{"formula": "α-Al2O3", "sg": "R-3c", "case": "In on the Al site (In_Al), charge -1, spin 1/2, about C3 symmetry, nucleus: Al with 6 O at 1.82 to 1.99 Å, 3.74 Å from the atom with the most spin, mean of 3 alike", "xc": "PBEsol on HSE06 geometries", "remark": "this charge is never the stable one; the isotropic part lacks core polarization", "²⁷Al isotropic hyperfine coupling constant [MHz]": 10.7, "b(²⁷Al) = (A∥ − A_iso)/2 [MHz]": 0.21}
{"formula": "wurtzite AlN", "sg": "P63mc", "case": "vacancy of Al next to interstitial H, charge 0, spin 1, about Cs symmetry, nucleus: Al with 4 N at 1.87 to 1.89 Å, 1.87 Å from the atom with the most spin, mean of 2 alike, the lower in isotropic coupling's size of 2 such", "xc": "r²SCAN on HSE06 geometries", "remark": "the isotropic part lacks core polarization", "²⁷Al isotropic hyperfine coupling constant [MHz]": -13.3, "b(²⁷Al) = (A∥ − A_iso)/2 [MHz]": 0.32}